Calculations on CdBeS2 (Pna2_1, #33) with at 0 K, PBEsol yield a largest clamped Pockels coefficient r of 1.45 pm/V, a largest clamped n³r of 21.4 pm/V and a largest clamped n³r over the permittivity along the field of 2.27 pm/V. Calculations on Ga2TeS2 (I41md) with at 0 K, r2SCAN yield a largest clamped Pockels coefficient r of 1.43 pm/V, a largest clamped n³r over the permittivity along the field of 2.59 pm/V and a clamped n³r in the best direction of 18.8 pm/V.